{"compound": "TaV3Pt4Al4", "space_group": "P-43m", "method": "BEEF-vdW", "K0 [GPa]": 155}